Computed values

TaNbC (tantalum niobium carbide) (space group #156), +3% [0001] uniaxial strain, lateral dimensions fixed; DFT (PBE); nearest-neighbor distance averaged over all atoms: 2.209 Å; shortest Ta–X distance (X in the first shell): 2.205 Å; longest Ta bond length in the first coordination shell: 2.212 Å
AlB₃N₄ (space group #6); GW (G0W0 from PBEsol); calculated lowest direct band-gap energy E_dir: 4.812 eV
LaTiSi (lanthanum titanium silicide) (space group #109); AM05; average DOS within approximately ±0.2 eV of the Fermi level: 1.484 states/eV per atom
Zr₆MnTe₂ (zirconium manganese telluride) (space group #189), biaxially strained by +3% in the (10-10) plane; DFT (PBE); c: 3.747 Å; ρ: 7.154 g cm⁻³; nearest-neighbor distance averaged over all atoms: 2.847 Å; shortest Zr–X distance (X in the first shell): 2.643 Å; longest Zr bond length in the first coordination shell: 3.747 Å; strain perpendicular to the (10-10) plane: -2.614 %
Cd₂SeTe (space group #166); PW91; average DOS within approximately ±0.2 eV of the Fermi level: 0.314 states/eV per atom; mean carrier speed at the Fermi energy: 4.607 10⁵ m/s
Al₂AsSb (space group #156); r2SCAN meta-GGA (remark: without LO-TO splitting); maximum zone-center phonon frequency (no LO-TO splitting): 360 1/cm
Ca₃In₂ intermetallic (space group #127); SevenNet-l3i5 (machine-learned potential); atomic volume: 32 Å3/atom
Ga₄SSe₃ (space group #156); PBE+D3(BJ); atomic volume: 24 Å3/atom